reactant complex of the gas-phase abstraction Cu(Me-amd) + CH3 → Cu(CH3NC(CH3)NCH2) + CH4, doublet; Me-amd: N,N'-dimethylacetamidinate by ωB97X-D3(BJ) → interatomic distance R(C-H) for the bond cleaved during the reaction 1.10 angstrom, Mayer bond index of the C-H bond that the reaction cleaves 0.96, carbon–hydrogen distance for the bond that the reaction forms 3.60 angstrom, C–H Mayer BO (bond made in the reaction) 0.00
transition state of the gas-phase oxidative addition Mo(EtCp)2 + CH4 → MoH(EtCp)2(CH3), triplet pathway by ωB97X-D3(BJ) → bond-breaking C···H distance 1.42 angstrom, MBO of the breaking C–H bond 0.38, length of the forming Mo–C bond 2.27 angstrom, Mo–C Mayer bond order (forming bond) 0.67, length of the forming Mo–H bond 1.69 angstrom, Mo–H Mayer bond order (forming bond) 0.57